NO adlayer on the Mo(110) surface, slab cell with a surface area of 1.12 nm² by rev-vdW-DF2 → work function at a coverage of 0.9 per nm² 4.97 eV, Δq_Bader per adsorbate (mean, negative for electron gain) at 0.9 nm⁻² -1.42 e, work function at a coverage of 3.6 per nm² 5.36 eV, Δq_Bader per adsorbate (mean, negative for electron gain) at 3.6 nm⁻² -1.40 e, work function at a coverage of 5.3 per nm² 5.62 eV, Δq_Bader per adsorbate (mean, negative for electron gain) at 5.3 nm⁻² -1.36 e
pristine Ru(0001), full inhibitor layer of hexamethyldisilazane (bound by SiMe3(NHSiMe3) → Si2C6H18N* + ½ H2), 1.57 nm² surface unit cell, packing density 1.9 molecules/nm² by r2SCAN+rVV10 → surface work function 3.65 eV
O-covered W(110) at a coverage of 10.6 O atoms/nm², starting from the clean surface, 0.85 nm² slab cell by r2SCAN+rVV10 (remark: this method missed its lab check on level shifts) → work function (WF) 5.68 eV, ΔΦ relative to the unmodified surface 0.75 eV
Co (Fm-3m), unsupported (111) film with a thickness of 1.8 nm, made, 9-layer slab by r2SCAN on rescaled PBEsol geometries (remark: this method missed its lab check on elements' work functions) → WF 5.08 eV